Simulation summary

Crystal & Symmetry & Case & Method & Remark & Result \\
\hline
monoclinic zirconium dioxide & P21/c & complex formed by a Cl dopant on an O site and a Ge dopant on a Zr site, in its lowest form at each charge & hybrid DFT (HSE06) & not checked against measurements & (+1/-1) charge transition level above the VBM 3.91 eV; pressure dependence of the (+1/-1) level above EV, d(ET − EV)/dP 13 meV/GPa; linear pressure coefficient of E_CBM − ε(+1/-1) -17 meV/GPa \\
wurtzite GaN & P63mc & Be on Ga's site next to a vacancy of Ga, net spin 2 μB at charge +2 and 1 μB at charge +1 & hybrid DFT (HSE06) & the same atoms are lower as another defect & (+2/+1) charge transition level above the VBM 0.57 eV; (+2/+1) charge transition level below the CBM 2.64 eV \\
bixbyite indium(III) oxide & Ia-3 & Co dopant on an In site, on the In site with 6 O neighbours at a mean 2.18 Å, net spin 1 μB at charge +1 and 2 μB at charge 0, in a metastable form at charge 0 & DD-r2SCAN & a lower electronic state was found & (+1/0) charge transition level above the VBM 1.43 eV; (+1/0) charge transition level below the CBM 2.09 eV \\
an extra Y atom in amorphous SiOCN with 11% H & - & mean over cells' lowest sites & DD-PBE0 on r2SCAN geometries & not checked against measurements; the glass is a bond-switching model & (+3/+1) charge transition level above the VBM 2.70 eV \\